First-principles data

amorphous InGaZnO4 of low density (4.75 g/cm³), O atom (bonded to 1 In, 1 Ga and 1 Zn; 3.17 Å from the defect) at an O vacancy holding two H (charge 0; as two H on metals; the missing O was bonded to 2 In, 1 Ga and 1 Zn; nearest metals In at 2.0 Å, Ga at 2.3 Å, In at 2.5 Å, Zn at 2.5 Å and Zn at 3.4 Å) by HSE06 on r2SCAN geometries (remark: such values missed their lab check; a learned potential made the glass) -> nuclear quadrupole coupling constant C_Q of ¹⁷O 6.43 MHz
amorphous In₂O₃ (a-In₂O₃), O atom (bonded to 3 In; 2.47 Å from the defect) at interstitial H (charge -1; as H on metal; nearest metals In at 2.0 Å, In at 2.0 Å, In at 2.6 Å, In at 2.8 Å and In at 3.4 Å) by LAK on r2SCAN geometries (remark: such values missed their lab check; a learned potential made the glass; usually not the lowest form at this charge) -> nuclear quadrupole coupling constant C_Q of ¹⁷O 3.37 MHz